Computed values

Compound  Symmetry  Case  Functional  Density of states within about 0.4 eV of the Fermi energy [states/eV per atom]
HfNi2Si2  I4/mmm, #139  Hf-site Mg, 1/5 substitution  SG4  0.541
Ba2TiMoO6  I4/mmm, #139  O-site S, 1/18 substitution  optB88-vdW  0.358